DFT results

Au incorporated on the Hf sublattice in monoclinic hafnium(IV) oxide in No. 14 (charge +1, atom: O with 3 Hf at 2.06 to 2.12 Å, 2.8 Å from the defect) was studied in DFT (r2SCAN), where its ground-state q_Bader(O) equals -1.29 e and its defect-induced change in the Bader charge on oxygen equals 0.06 e.
A Ga atom (with a share of the trapped electrons; neighbours O at 1.88, 1.89 and 1.95 Å; nearest metal Ga at 2.57 Å; 1.76 Å from the defect) at an O vacancy (charge 0; the missing O was bonded to 2 Ga and 1 Zn; nearest metals Ga at 1.5 Å, Ga at 1.8 Å, Zn at 2.7 Å, Ga at 3.4 Å and Zn at 3.5 Å) in a-InGaZnO (In:Ga:Zn = 1:3:2) was studied in r2SCAN ΔSCF (remark: not checked against measurements; a learned potential made the glass), where its ΔBE(Ga 2p) relative to the Ga mean in the defect-free film equals -0.37 eV.